According to PBEsol, rutile TiO2 with 1 Bi for Ti and 1 interstitial H in 16 formula units (lowest arrangement found, stress-free, space group P1) (remark: not checked against measurements; the rutile cell can't hold a distortion that may lower it) has a lowest zone-center optical phonon (49-atom cell, no LO-TO splitting) of 34 cm-1 and a highest zone-center optical phonon (49-atom cell, no LO-TO splitting) of 3278 cm-1. At the PBEsol level, a perovskite (BaZrO3)_8 cell with Y occupying 1 and Nb occupying 1 of the Zr positions (most stable configuration found, cell and ions fully relaxed, P4/m symmetry) (remark: not checked against measurements) shows a lowest zone-center optical phonon (40-atom cell, no LO-TO splitting) of 40 cm-1 and a highest zone-center optical phonon (40-atom cell, no LO-TO splitting) of 785 cm-1. According to PBEsol, perovskite BaZrO3 with 6 Hf for Zr in 8 formula units (one quasi-random cell, stress-free, space group Pmma) (remark: not checked against measurements; its symmetry isn't settled) has a lowest zone-center optical phonon (40-atom cell, no LO-TO splitting) of 22 cm-1 and a highest zone-center optical phonon (40-atom cell, no LO-TO splitting) of 813 cm-1. According to PBEsol, perovskite-type CaTiO3 incorporating 1 In on the Ti sublattice and 1 H in the interstices per 8 formula units (relaxed to zero stress, lowest-energy configuration sampled, SG P1) (remark: not checked against measurements) has a lowest zone-center optical phonon (41-atom cell, no LO-TO splitting) of 74 cm-1 and a highest zone-center optical phonon (41-atom cell, no LO-TO splitting) of 2942 cm-1. According to PBEsol, a (111) superlattice of perovskite BaTiO3 and BaZrO3 (3 and 1 cation planes in turn, stress-free, space group P1) (remark: not checked against measurements; functionals give different space groups) has a lowest zone-center optical phonon (40-atom cell, no LO-TO splitting) of 87 cm-1 and a highest zone-center optical phonon (40-atom cell, no LO-TO splitting) of 785 cm-1. At the PBEsol level, perovskite-type SrTiO3 in which barium replaces 2 of the strontium atoms and hafnium replaces 2 of the titanium atoms in 8 formula units (single SQS cell, no applied stress, Cc space group) (remark: not checked against measurements) shows a lowest zone-center optical phonon (40-atom cell, no LO-TO splitting) of 62 cm-1 and a highest zone-center optical phonon (40-atom cell, no LO-TO splitting) of 842 cm-1. At the PBEsol level, perovskite BaTiO3 with Ba partly replaced by 1 La and 1 K in 8 formula units (lowest-energy configuration found, relaxed to zero stress, space group Cm) (remark: not checked against measurements) shows a lowest zone-center optical phonon (40-atom cell, no LO-TO splitting) of 75 cm-1 and a highest zone-center optical phonon (40-atom cell, no LO-TO splitting) of 782 cm-1. At the PBEsol level, perovskite SrZrO3 with 1 Ga for Zr and 1 interstitial H in 8 formula units (lowest arrangement found, stress-free, space group P1) (remark: not checked against measurements) shows a lowest zone-center optical phonon (41-atom cell, no LO-TO splitting) of 70 cm-1 and a highest zone-center optical phonon (41-atom cell, no LO-TO splitting) of 3004 cm-1. According to PBEsol, perovskite-type BaZrO3 in which scandium replaces 1 of the zirconium atoms and fluorine replaces 1 of the oxygen atoms in 8 formula units (min-energy config. found, stress = 0, SG Pm) (remark: not checked against measurements; its symmetry isn't settled) has a lowest zone-center optical phonon (40-atom cell, no LO-TO splitting) of 22 cm-1 and a highest zone-center optical phonon (40-atom cell, no LO-TO splitting) of 785 cm-1.